Computed values

DFT-PBEsol predicts that the lead tin selenide Pb2SnSe3 (space group Pmmm) (at 3 GPa) has an electronic density of states near the Fermi level (within about 0.4 eV) of 0.403 states/eV per atom. revTPSS predicts that Ti4Nb4Si5Ge3 (space group Pm) (-1.5% uniaxial strain along [100]) has an electronic density of states near the Fermi level (within about 0.4 eV) of 0.534 states/eV per atom. DFT-PBE gives IrCo (space group R-3m) an electronic density of states near the Fermi level (within about 0.4 eV) of 1.258 states/eV per atom and a maximum local spin moment of 1.502 μB. PW91+U predicts that Ca3NbO4 (space group Pm-3m) (remark: doubtful) has an electronic density of states near the Fermi level (within about 0.4 eV) of 0.389 states/eV per atom. DFT (LDA) predicts that AlB7P8 (space group Imm2) has an electronic density of states near the Fermi level (within about 0.4 eV) of 0.054 states/eV per atom. DFT (r2SCAN) gives the niobium vanadium oxide Nb3VO8 (space group Cmmm) (-3% uniaxial strain along [010], other dimensions held) (remark: not the ground state) an electronic density of states near the Fermi level (within about 0.4 eV) of 0.286 states/eV per atom, a spin polarization P close to the Fermi level of 60.28 %, a ΔE vs. the undeformed cell of 16.27 meV per atom and a longitudinal stress in uniaxial tension (+) or compression (−) of -15.73 GPa. DFT-PBE predicts that NbCr2 (space group P63/mmc) has an electronic density of states near the Fermi level (within about 0.4 eV) of 1.087 states/eV per atom. MS2 predicts that the tungsten tin carbide WSnC2 (space group P3m1) has an electronic density of states near the Fermi level (within about 0.4 eV) of 0.410 states/eV per atom. PBE+D3(BJ) gives the niobium tin selenide NbSn3Se8 (space group P-6m2) an electronic density of states near the Fermi level (within about 0.4 eV) of 0.500 states/eV per atom. DFT-PBE gives GaAl5N4As2 (space group P3m1) an electronic density of states near the Fermi level (within about 0.4 eV) of 0.123 states/eV per atom. DFT-PBE gives the zirconium titanium nitride ZrTi2N3 (space group P-3m1) (P-3m1 order with 33% unlike pairs) an electronic density of states near the Fermi level (within about 0.4 eV) of 0.373 states/eV per atom. optB88-vdW gives the tungsten molybdenum nitride WMo3N4 (space group P3m1) an electronic density of states near the Fermi level (within about 0.4 eV) of 0.384 states/eV per atom. GFN1-xTB (tight binding) gives Mo3ReS5Se3 (space group Cm) (-2.4% biaxial strain in the (100) plane) an electronic density of states near the Fermi level (within about 0.4 eV) of 0.272 states/eV per atom. DFT-PBEsol predicts that the hafnium niobium vanadium nitride HfNb2V3N6 (space group P3m1) has an electronic density of states near the Fermi level (within about 0.4 eV) of 0.393 states/eV per atom. DFT (r2SCAN) predicts that In3AlN3As (space group P3m1) has an electronic density of states near the Fermi level (within about 0.4 eV) of 0.056 states/eV per atom. DFT (LDA) gives Sn4S5TeSe2 (space group Cm) an electronic density of states near the Fermi level (within about 0.4 eV) of 0.171 states/eV per atom.